Simulation summary

Zn₂Ge₃Ta₂O₁₃(101) surface in P1̄ by DFT-r2SCAN => surface formation energy 1.06 J/m2
Sn(SeO₃)₂(0001) surface in P3̄ by r2SCAN+rVV10 => surface formation energy 0.14 J/m2
CuAsSe(100) surface in Pbcn by DFT-r2SCAN => surface formation energy 0.35 J/m2
Ba₂₄HgHf₅O₃₆(21̄1̄1) surface in P3̄ by DFT-r2SCAN => surface formation energy 0.77 J/m2
LaMgCu(112̄1) surface in P6̄2m by DFT-r2SCAN => surface formation energy 0.92 J/m2
antiperovskite Li₃OCl(100) surface by DFT-r2SCAN => surface formation energy 0.52 J/m2
DyNiTl in P-62m, (30-32) surface, no spin by DFT-r2SCAN => surface formation energy 1.14 J/m2
Rb₂BaSiO₄(100) surface in P2₁3 by DFT-r2SCAN => surface formation energy 0.57 J/m2
Cd₃TeSe₂(112̄0) surface in P3m1 by r2SCAN+rVV10 => surface formation energy 0.41 J/m2
MgTeO₃(0001) surface in P6₃22 by r2SCAN+rVV10 => surface formation energy 0.13 J/m2
Sc2Pt in Pnma, (112) surface by DFT-r2SCAN => surface formation energy 1.44 J/m2
Sc7Pd39BeAlSn8 in Imm2, (110) surface by DFT-r2SCAN => surface formation energy 1.40 J/m2